Ti (0001) on an InTaO4 (010) substrate was studied in r²SCAN+rVV10, where its interfacial spacing d equals 1.12 Å.
TiAl3 on diamond(001) was studied in r²SCAN with HSE06 band edges (remark: this method failed its lab check), where its n-type barrier height equals 3.64 eV and its p-type barrier height equals 1.65 eV.
monolayer WSeS stacked on monolayer W0.25Mo0.75Se2 was studied in r²SCAN+rVV10 with HSE06 band edges, where its conduction band offset ΔEc (positive if lower in W0.25Mo0.75Se2) equals -0.230 eV.
a BaSn0.25Hf0.75O3/LaInO3 heterostructure, (001) orientation, at the in-plane lattice constant of LaInO3 was studied in a dielectric-dependent hybrid + SOC, where its valence band offset ΔEv (positive if lower in LaInO3) equals -0.418 eV, its calculated Eg(BaHf0.75Sn0.25O3) equals 6.044 eV and its calculated Eg(LaInO3) equals 4.780 eV.